crystal; symmetry; theory; magnetization M [Bohr magnetons per atom]
CuAlCl4; P-42c; r2SCAN+rVV10; 0.00